Computed values

formula & space group & system & functional & result \\
\hline
CdI2-type HfS2 & - & Be_Hf center & HSE06 & minimum Be–S interatomic distance in charge state 0 2.09 Å; Δr(Be) from the lattice site, q = 0 0.95 Å; minimum Be–S interatomic distance in charge state -2 2.05 Å; Δr(Be) from the lattice site, q = -2 1.12 Å \\
zinc-blende CdS & F-43m, #216 & Be_Cd center & DD-RSH-CAM & minimum Be–S interatomic distance in charge state +2 2.10 Å; Δr(Be) from the lattice site, q = +2 0.38 Å; minimum Be–S interatomic distance in charge state 0 2.20 Å; Δr(Be) from the lattice site, q = 0 0.02 Å \\